Simulation summary

We ran HSE06 on a palladium substitutional in Si (charge -1, spin 1/2, about C1 symmetry, nucleus: Si with 4 Si at 2.35 to 2.36 Å, 5.97 Å from the atom with the most spin) (remark: not the lowest state that a search found; the ground state is unsure; the isotropic part lacks core polarization) and found that its principal ²⁹Si hyperfine value (smallest in size) is -27.3 MHz, its principal ²⁹Si hyperfine value (middle in size) is -28.0 MHz and its principal ²⁹Si hyperfine value (largest in size) is -40.4 MHz.

When the gas-phase silylation TS for SiHCl₃ + Si₂Cl₆ → SiHCl₂SiCl₃ + SiCl₄ (singlet PES) is calculated with ωB97X-D3(BJ), the magnitude of the imaginary frequency is 201 cm-1 and the total Hirshfeld charge on the first reactant's atoms is 0.18 e.

When aluminum substituting for silicon in low quartz (SiO₂) (spin-polarized, total moment 2 μB at charge state +1 and 1 μB at charge state 0) is calculated with DD-r2SCAN (remark: the carrier changes its orbital on the way; such barriers missed their lab check, and real ones can be far lower), the Marcus capture barrier (hole capture at charge 0) is 0.01 eV.

When the gas-phase dissociative electron attachment e⁻ + Ti(NH2)(NMe2)2 → Ti(NH2)(NMe2)⁻ + NMe2 is calculated with B2GP-PLYP-D3(BJ)//ωB97X-D3(BJ) (remark: not checked against measurements; spin-contaminated), the thermochemical threshold energy at 0 K is 3.43 eV.